Simulation summary

Compound  Space group  System  Theory  Remark  Result
cubic TaFe4Zn  F-43m, no. 216  neutral V(Ta), vs. pure elements, 24 atoms/cell  r²SCAN+rVV10  -  defect formation energy 3.74 eV
monoclinic BaSrTl4O4  P2/m, no. 10  -  DFT (LDA)  doubtful: it includes the strain energy of another functional's geometry  energy of mixing from SrTl2O2 and BaTl2O2 in the R-3m structure 7.358 meV/atom
monoclinic Pt8Ag3PdGe4  Cm, no. 8  -  PET-OMAD-S (machine-learned potential)  -  shear modulus (Hill average) 31.85 GPa; Young's modulus (Hill average) 89.87 GPa; highest zone-centre vibration of the computed cell 228.1 cm⁻¹; energy of mixing from Pt2PdGe and Pt2AgGe in the C2/m structure -0.287 meV/atom; Poisson's ratio (Hill average) 0.411; longitudinal speed of sound in a polycrystal 3.701 km/s
monoclinic K2H2VOF5  C2/c, no. 15  neutral v(O), supercell of 44 atoms  DFT-PBEsol  doubtful  computed widest gap near the Fermi level 3.670 eV